YScC3N6 (Cm) / r2SCAN / mean Y–neighbor distance (7 nearest neighbors): 2.403 Å / mean Sc–neighbor distance (7 nearest neighbors): 2.323 Å